Simulation summary

[DD-PBE0 on HSE06 geometries] α-quartz SiO2, C_Si-As_Si associate, charge 0, spin 1/2, about C1 symmetry, nucleus: O with 1 C at 1.38 Å and 1 As at 1.90 Å, 1.9 Å from the atom with the most spin (remark: this charge is never the stable one): ¹⁷O A_iso = -112 MHz, anisotropic ¹⁷O hyperfine coupling constant b (A∥ = a + 2b) = -50.1 MHz, nuclear quadrupole coupling constant of ¹⁷O = -9.77 MHz, site spin magnetisation (Voronoi-cell integration) = 0.267 electrons
[r²SCAN] a-InGaZnO4, O atom (bonded to 2 Ga and 1 Zn; 3.42 Å from the defect) at an O vacancy (charge +2; the missing O was bonded to 1 Ga and 2 Zn; nearest metals Zn at 1.9 Å, Ga at 2.1 Å, Zn at 2.6 Å, Zn at 2.8 Å and Zn at 3.3 Å) (remark: such values missed their lab check; a learned potential made the glass): C_Q(¹⁷O) = 4.68 MHz, asymmetry ηQ of the quadrupole coupling tensor = 0.64